* Ge5N8Si [Pm], (010) biaxial strain, ε∥ = -3%, ε⊥ = 0: PBE+D3(BJ) hole mass (harmonic mean over directions) 1.627 m_e
* Al5InN6 [P3m1]: DFT (PBEsol) hole mass (harmonic mean over directions) 0.781 m_e
* Sc2AlN3 [P-3m1]: DFT (PBEsol) hole mass (harmonic mean over directions) 0.426 m_e
* AlBN2 [Cm], ε_biax = +1% in the (001) plane: r2SCAN+rVV10 (remark: doubtful) hole mass (harmonic mean over directions) 0.963 m_e
* AlGa3SbP3 [R3m], on the lattice of AlGa3AsP3: r2SCAN meta-GGA hole mass (harmonic mean over directions) 0.230 m_e
* GeS (germanium(II) sulfide), two-dimensional structure, under an in-plane biaxial strain of +2.4%: WC hole mass (harmonic mean over directions) 0.280 m_e
* In2Ga4P5As [Cm], -1.2% uniaxial strain along [100]: DFT (PBEsol) hole mass (harmonic mean over directions) 0.199 m_e, energy relative to the unstrained cell 1.228 meV/atom, uniaxial stress, positive in tension -1.382 GPa
* Be3CdSe2Te2 [Pm]: DFT (PBEsol) hole mass (harmonic mean over directions) 0.291 m_e
* GeHfO2S [P4/mmm]: DFT (PBEsol) (remark: doubtful) hole mass (harmonic mean over directions) 1.808 m_e
* MoS2 (moly disulfide), two-dimensional structure, under an in-plane biaxial strain of +1.5%: non-SCC DFTB+LJ (tight binding) hole mass (harmonic mean over directions) 0.619 m_e, energy relative to the unstrained cell 9.186 meV/atom, mean in-plane stress, positive in tension 3.097 N/m
* tetragonal silver indium disulfide, ε_biax = -3% in the (110) plane: r2SCAN meta-GGA hole mass (harmonic mean over directions) 0.403 m_e, energy relative to the unstrained cell 10.94 meV/atom, mean in-plane stress, positive in tension -2.337 GPa
* HfZrO4 (hafnium zirconate) [Pc]: DFT (PBEsol) hole mass (harmonic mean over directions) 1.931 m_e
* wurtzite ZnSe [P63mc], at 2 GPa: GLLB-SC hole mass (harmonic mean over directions) 0.342 m_e [observed: ZnSe (phase not stated) at ambient pressure: hole mass = 0.6 m_e (300 K, zincblende and wurtzite not distinguished)]
* WMoS4, sheet, -0.75% biaxial strain in its plane: DFT (PBEsol) hole mass (harmonic mean over directions) 0.506 m_e, energy relative to the unstrained cell 2.064 meV/atom, mean in-plane stress, positive in tension -1.385 N/m
* GeN4Si2 [Pm], ε_biax = +1% in the (100) plane: DFT (PBEsol) hole mass (harmonic mean over directions) 1.122 m_e, mean in-plane stress, positive in tension 4.001 GPa
* In2Ge2O7 (indium digermanate) [Fd-3m], (001) biaxial strain, ε∥ = +3.6%, ε⊥ = 0: r2SCAN meta-GGA (remark: doubtful) hole mass (harmonic mean over directions) 1.774 m_e, energy relative to the unstrained cell 40.79 meV/atom
* SrPbTiSnO6 [Pmmm], at 2.5 GPa: r2SCAN meta-GGA hole mass (harmonic mean over directions) 0.604 m_e
* CaGe2O5 [P-1], +3% uniaxial strain along [010]: r2SCAN meta-GGA (remark: doubtful) hole mass (harmonic mean over directions) 2.933 m_e
* Cs3NbO8 [I-42m]: WC (remark: doubtful) hole mass (harmonic mean over directions) 4.857 m_e
* MgPb2S2Se [Imm2], ε_biax = -3% in the (001) plane: DFT (PBEsol) (remark: doubtful: the gap is so narrow that the bands may be inverted) hole mass (harmonic mean over directions) 0.268 m_e
* Cd3MgS2Se2 [P3m1]: r2SCAN meta-GGA hole mass (harmonic mean over directions) 0.396 m_e, shear modulus (Hill average) 16.55 GPa, Young's modulus (Hill average) 45.11 GPa, elastic constant C11 77.85 GPa, elastic constant C12 46.02 GPa
* GaIn2N4Sc [C2/m]: DFT (PBEsol) (remark: doubtful) hole mass (harmonic mean over directions) 0.669 m_e
* berlinite (aluminium orthophosphate): r2SCAN meta-GGA (remark: doubtful) hole mass (harmonic mean over directions) 3.863 m_e
* Hf2S5SeZr [P3m1]: r2SCAN+D3(BJ) hole mass (harmonic mean over directions) 0.334 m_e